{"formula": "perovskite SrTiO3 with 1 La for Sr and 1 Al for Ti in 4 formula units", "case": "lowest arrangement found, (110) film at 0% biaxial strain, space group P1", "xc": "r2SCAN+rVV10", "remark": "not checked against measurements; for one orientation of the dopants; its symmetry isn't settled", "share of O in the valence band edge": 0.97, "share of Ti in the conduction band edge": 0.96}
{"formula": "sapphire (Al2O3)", "case": "substitutional lithium on the aluminum site, lowest-energy configuration for each charge state", "xc": "DD-r2SCAN", "remark": "not checked against measurements", "lowest principal value of the elastic dipole (positive if it expands the crystal) (charge -2, Fermi level at the valence band top) [eV]": -3.4, "middle principal value of the elastic dipole (positive if it expands the crystal) (charge -2, Fermi level at the valence band top) [eV]": 13.3, "highest principal value of the elastic dipole (positive if it expands the crystal) (charge -2, Fermi level at the valence band top) [eV]": 13.3}
{"formula": "O vacancy at the 180° domain wall on (010) in polar orthorhombic (Pca2₁) HfO2", "case": "with the tetragonal pattern reversed and the polar layers in register, which is locally Pbca, at +1% biaxial strain across the polar axis, charge +2, defect at (0.25, 0.25, 0.25) of the non-polar parent's cell, 4-fold O site, one defect per 53 Å² of wall, wall moving with oxygen crossing the cation plane", "xc": "HSE06 on r2SCAN+rVV10 geometries", "remark": "not checked against measurements; uncorrected for its images' field, which can attract the wall", "barrier for the wall to step through the defect (easier direction) [eV]": 1.435, "barrier for the wall to step through the defect (harder direction) [eV]": 1.460, "highest overall climb for the wall to pass the defect (easier direction) [eV]": 1.514, "highest overall climb for the wall to pass the defect (harder direction) [eV]": 1.517}
{"formula": "gas-phase ion-pair formation e⁻ + SnMe3(dmp) → SnMe3⁻ + dmp⁺ (rearranged) + e⁻", "case": "dmp: 3-dimethylaminopropyl", "xc": "PBE0-D3(BJ)//ωB97X-D3(BJ)", "remark": "not checked against measurements", "thermochemical threshold energy at 0 K [eV]": 6.36}
{"formula": "metal-ferroelectric-metal stack of (111)-oriented Pca2_1 Hf0.5Zr0.5O2 and Pd(111) electrodes at zero bias", "case": "idealized single-domain stack with sharp interfaces, ordered alloy film of 6 cation planes, its in-plane lattice imposed on cubic close-packed Pd, polarization taken as the change from cubic fluorite", "xc": "RPBE on r2SCAN+rVV10 geometries", "remark": "not checked against measurements", "out-of-plane electric field in the film (negative if it opposes the polarization) [MV/cm]": -1.1}
{"formula": "the reaction RuH(PF2)(PF3)2* → RuH(PF2)(PF3)* + PF3* on Ru(0001)", "xc": "harmonic transition-state theory on RPBE//rev-vdW-DF2", "remark": "an earlier saddle may be higher", "log10 of the forward rate constant in s⁻¹ (200 °C)": 2.4, "log10 of the forward rate constant in s⁻¹ (300 °C)": 4.2, "log10 of the forward rate constant in s⁻¹ (400 °C)": 5.5, "log10 of the backward rate constant in s⁻¹ (300 °C, per site at unit coverages)": 3.5}
{"formula": "amorphous InGaZnO_x (In/Ga/Zn molar ratio 10/1/1)", "case": "Ga atom (bonded to 4 O; 3.20 Å from the defect) at interstitial H (charge +1; as a hydroxyl; nearest metals In at 2.6 Å, In at 2.6 Å, In at 3.0 Å, In at 3.1 Å and In at 3.2 Å)", "xc": "DFT (r2SCAN)", "remark": "such values missed their lab check; a learned potential made the glass; includes a lasting rearrangement of the glass; the sign means little, as η is near 1", "quadrupole coupling C_Q of ⁷¹Ga [MHz]": -15.2, "field-gradient asymmetry η": 0.94}
{"formula": "amorphous Ga2O3", "case": "Ga atom (neighbours O at 1.89, 1.91, 1.97 and 2.07 Å; H at 1.60 Å; nearest metal Ga at 2.93 Å; 1.6 Å from the defect) at an O vacancy holding two H (charge 0; as two H on metals; the missing O was bonded to 3 Ga; nearest metals Ga at 1.7 Å, Ga at 1.9 Å, Ga at 2.1 Å, Ga at 2.9 Å and Ga at 3.2 Å)", "xc": "DFT (r2SCAN)", "remark": "not checked against measurements; a learned potential made the glass; with the core hole its sign may differ", "initial-state Ga 1s binding-energy shift (relative to its element's mean in the defect-free film) [eV]": 0.40, "initial-state Ga 1s binding-energy shift (relative to the same atom without the defect) [eV]": 0.40}
{"formula": "amorphous In-Ga-Zn oxide (In:Ga:Zn = 5:1:6)", "case": "In atom (with a share of the trapped electrons; neighbours O at 2.15, 2.19, 2.30 and 2.46 Å; nearest metal Zn at 2.64 Å; 4.89 Å from the defect) at interstitial H (charge -1; as a hydroxyl; nearest metals Zn at 2.1 Å, In at 2.4 Å, Zn at 2.5 Å, Zn at 2.6 Å and Zn at 2.9 Å)", "xc": "DFT (r2SCAN)", "remark": "a learned potential made the glass; the structure isn't a minimum in HSE06; it may ionize in a larger cell; metals trap two of the electrons, and in HSE06 such forms are almost never as stable as charge +1; includes a lasting rearrangement of the glass", "gain of s electrons in the atom's sphere (relative to the same atom without the defect)": 0.18}
{"formula": "an isolated pair of neutral Ba and Ir atoms", "case": "lowest electronic state found, head-on collision, by centre-of-mass energy", "xc": "scalar-relativistic MP2", "remark": "not checked against measurements", "distance of closest approach (at 300 eV) [Å]": 1.022}
{"formula": "two-atom system of uncharged Rb and Ba in free space", "case": "different orbitals for different spins, lowest state found", "xc": "scalar-relativistic r2SCAN", "expectation value of S² (3.75 Å apart)": 1.03, "expectation value of S² (4 Å apart)": 0.77}
{"formula": "CH3N(CH3)CH2C(CH3)O adsorbed on the (010) surface of NiSi with mixed Ni/Si termination (lattice parameters b < a < c)", "xc": "r2SCAN+rVV10//rev-vdW-DF2", "remark": "the same calculation in rev-vdW-DF2 missed its lab check", "adsorption energy (negative if bound) [eV]": -3.40, "formation energy (against CH4(g), H2O(g), NH3(g) and H2(g)) [eV]": 2.71}
{"formula": "CH2CCH2 adsorbed on Si-terminated IrSi(011) (axes b < a < c)", "xc": "detailed balance with unit sticking on RPBE//rev-vdW-DF2", "remark": "the same calculation in rev-vdW-DF2 missed its lab check on binding energies", "log10 of the desorption rate constant in s⁻¹ (200 °C)": 9.3, "log10 of the desorption rate constant in s⁻¹ (300 °C)": 10.8, "log10 of the desorption rate constant in s⁻¹ (400 °C)": 11.9}
{"formula": "amorphous ternary oxide containing indium and zinc in a mole ratio of 1 to 1", "case": "In atom (bonded to 6 O at 2.12 to 2.34 Å) (the higher in coupling of 2 such), sample 4, generated by quenching, no defect introduced", "xc": "DFT (r2SCAN)", "remark": "such values missed their lab check, which had only other elements; a learned potential made the glass; the sign means little, as η is near 1", "quadrupole coupling C_Q of ¹¹⁵In [MHz]": 197, "field-gradient asymmetry η": 0.91}
{"formula": "gaseous CoOCp(CO)", "xc": "ωB97M-V//ωB97X-D3(BJ)", "remark": "a species has a lower, rearranged form", "ground-state spin multiplicity": 3}
{"formula": "surface reaction WHCl4* + H* ⟶ WCl4* + H2* on the W(110) slab", "xc": "harmonic transition-state theory on rev-vdW-DF2", "remark": "this method missed its lab check on barriers; only an estimate, as no saddle converged", "log10 of the forward rate constant in s⁻¹ (200 °C, per site at unit coverages)": 0.4, "log10 of the forward rate constant in s⁻¹ (300 °C, per site at unit coverages)": 2.9, "log10 of the forward rate constant in s⁻¹ (400 °C, per site at unit coverages)": 4.6, "log10 of the backward rate constant in s⁻¹ (300 °C, per site at unit coverages)": 8.5}
{"formula": "GaN (P63mc) with Mg on 2.08% of the Ga sites (9.2×10²⁰ cm⁻³)", "case": "periodic array of neutral dopants, at the undoped r2SCAN lattice, no spin-orbit coupling", "xc": "HSE06 on r2SCAN geometries", "remark": "not checked against measurements", "band velocity relative to the undoped band's (corrected for the array's band folding, at the Fermi surface)": 1, "spectral weight kept by the unfolded band (at the Fermi surface) [%]": 92, "share of the band on Mg (at the Fermi surface) [%]": 0.5, "share of the band on the replaced atom before doping (at the Fermi surface) [%]": 0.5}
{"formula": "gas-phase dissociative ionization e⁻ + HfCpBr2 → HfBr2⁺ + Cp + 2 e⁻", "xc": "ωB97M-V//ωB97X-D3(BJ)", "remark": "not checked against measurements", "thermochemical threshold energy at 0 K [eV]": 12.17}
{"formula": "pristine molybdenum (110) substrate", "case": "C atom (in CH3In; bonded to 3 H and In) of reacted InMe3 (split into CH3In (on Mo) and 2 × CH3 (on Mo)), 0.89 nm⁻² coverage", "xc": "r2SCAN ΔSCF on r2SCAN+rVV10 geometries", "remark": "its lab check passed, but had no case like this; other products may be lower; a charge-transfer final state, so the main line may lie higher", "core-level C 1s binding energy (from the Fermi level, calibrated to one measured line) [eV]": 283.56}
{"formula": "a-InGaZnO4", "case": "In atom (bonded to 5 O; 2.71 Å from the defect) at interstitial H (charge -1; as H on metal; nearest metals Ga at 1.6 Å, In at 2.1 Å, In at 2.7 Å, Zn at 3.3 Å and In at 3.4 Å)", "xc": "DFT (r2SCAN)", "remark": "not checked against measurements; a learned potential made the glass; usually not the lowest form at this charge; without the cell's charged background, about 0.2 eV higher per unit of positive charge; with the core hole its sign may differ", "initial-state In 1s binding-energy shift (relative to its element's mean in the defect-free film) [eV]": 0.27, "initial-state In 1s binding-energy shift (relative to the same atom without the defect) [eV]": 0.10}
{"formula": "hexagonal Re", "sg": "P6_3/mmc", "case": "Si solute atom at an Re lattice site near the I2 SF on (0001)", "xc": "DFT (r2SCAN)", "Bader charge of Si (on the site nearest the fault plane) [e]": 0.01, "distance from Si to its nearest atom (on the site nearest the fault plane) [Å]": 2.749, "Bader charge of Si (far from the fault) [e]": -0.05, "distance from Si to its nearest atom (far from the fault) [Å]": 2.736, "relaxation volume (far from the fault) [Å³]": -1.7}
{"formula": "periclase (MgO)", "case": "interstitial phosphorus, in the energetically most favorable arrangement on its migration route", "xc": "DFT (r2SCAN)", "remark": "not checked against measurements", "lowest principal value of the elastic dipole (positive if it expands the crystal) (charge -1, Fermi level at the valence band top) [eV]": 33.5, "middle principal value of the elastic dipole (positive if it expands the crystal) (charge -1, Fermi level at the valence band top) [eV]": 38.9, "highest principal value of the elastic dipole (positive if it expands the crystal) (charge -1, Fermi level at the valence band top) [eV]": 38.9}
{"formula": "product complex for the gas-phase abstraction reaction TaI5 + H → TaI4 + HI", "case": "doublet state", "xc": "ωB97M-V//ωB97X-D3(BJ)", "remark": "not checked against measurements; strong spin-orbit coupling is left out", "enthalpy at 298 K relative to the separated reactants [kJ/mol]": -143.5}
{"formula": "Al grown pseudomorphically on Zn(0001)", "xc": "DFT (PBEsol)", "remark": "the same calculation in r2SCAN+rVV10 missed its lab check on wetting", "energy per atom to add monolayer 1 from the unstrained bulk metal (negative if it wets) [eV]": 0.31, "energy per atom to add monolayer 2 from the unstrained bulk metal [eV]": 0.18, "energy per atom to add monolayer 3 from the unstrained bulk metal [eV]": 0.16, "change in surface energy from the first monolayer, against the bulk metal [J/m²]": 0.86, "binding energy per atom of the first monolayer against free atoms (positive if bound) [eV]": 3.50, "energy per atom to bury the first monolayer under the substrate's top layer [eV]": -0.07}
{"formula": "borophosphosilicate glass (Si28B6P4O75, B:P:Si = 3:2:14)", "case": "one N2 molecule", "xc": "rev-vdW-DF2 on r2SCAN+rVV10 geometries", "remark": "not checked against measurements; the glass is a bond-switching model", "barrier to permeation (highest point of the easiest path through the glass, relative to the free gas, median over 5 cells) [eV]": 1.04, "barrier to diffusion (highest point of the easiest path through the glass, relative to the lowest site, median over 5 cells) [eV]": 1.20}
{"formula": "loss of I⁻ from TaI2 on gas-phase electron attachment to leave neutral TaI", "xc": "CCSD(T)//ωB97X-D3(BJ)", "remark": "not checked against measurements; a ground state's spin is unsure", "thermochemical threshold energy at 0 K [eV]": 1.06}
{"formula": "α-quartz SiO2", "sg": "P3221", "case": "Ir on Si's site, charge 0, spin 3/2, about C1 symmetry, nucleus: O with 1 Si at 1.61 Å and 1 Ir at 1.84 Å, part of the defect, 1.84 Å from the atom with the most spin", "xc": "PBEsol on HSE06 geometries", "isotropic ¹⁷O hyperfine coupling a [MHz]": -2.84, "axial ¹⁷O hyperfine coupling b (A∥ = a + 2b) [MHz]": 7.28, "quadrupole coupling eQVzz/h of ¹⁷O [MHz]": -4.54, "net spin on the atom (in its Voronoi cell) [electrons]": 0.288}
{"formula": "gas-phase reaction HN(CH3)2 → CH3NCH2 + H2", "xc": "ωB97M(2)//PBE0-D3(BJ)", "remark": "not checked against measurements", "reaction enthalpy at 298 K [kJ/mol]": 102.2}
{"formula": "GaAs(110), with one OH on each top Ga and one H on each top As", "case": "etch step *Ga + *AsH + HF(g) + HF(g) → *Ga-F + *AsH-H + HF(g) (HF splitting its H-F bond over Ga and AsH, with a second HF as the proton's relay), 1.35 nm² cell", "xc": "RPBE//r2SCAN+rVV10", "remark": "not checked against measurements; a better way to the gas may need less; the surface is metastable, as it has a lower form", "overall barrier (largest rise from any state to a later one, desorption included) [eV]": 2.35}
{"formula": "cubic AlRh", "sg": "Pm-3m", "case": "(210) slab, outer planes as cut: Rh/Al/Rh/Al at depths of 0.0/0.7/1.3/2.0 Å", "xc": "r2SCAN+rVV10//rev-vdW-DF2", "remark": "not checked against measurements", "surface energy (at mid-range chemical potentials) [J/m2]": 2.88}
{"formula": "an O vacancy with added F near the interface of amorphous Al2O3 on β-Ga2O3(-201)", "case": "1.1 Å into the β-Ga2O3 from interface 1", "xc": "HISS", "remark": "one site in one model; not checked against measurements", "passivation reaction energy (negative if exothermic) exchanging atoms with F2 molecules (Fermi level at mid-gap of β-Ga2O3) [eV]": -4.89, "passivation reaction energy (negative if exothermic) from HF, releasing 1/2 H2 (Fermi level at mid-gap of β-Ga2O3) [eV]": -1.85}
{"formula": "reaction Co(CH3NC(CH3)NCH2)(Me-amd)* → Co(Me-amd)* + CH3NC(CH3)NCH2* on Co(0001)", "case": "Me-amd: N,N'-dimethylacetamidinate", "xc": "rev-vdW-DF2", "remark": "this method puts whole depositions too far uphill", "reaction energy (each species adsorbed separately) [eV]": 0.12}